According to r2SCAN molecular dynamics, the recoil ejection of SiF(OH) from the surface of α-quartz SiO₂(0001) with 9.7 nm⁻² of geminal silanols and 0.7 nm⁻² of added HF (T = 0 K, supercell area 1.44 nm², outward normal recoil of the whole SiF(OH) species, with its Si atom 3.17 Å deeper than the topmost atom and 2 Si–O bonds to the surface) (remark: not checked against measurements; may be off, as the trajectory didn't conserve energy well) has an estimated kinetic energy of outward center-of-mass motion of escaped SiFO(OH) for a recoil of 18.82 eV of 0.58 eV.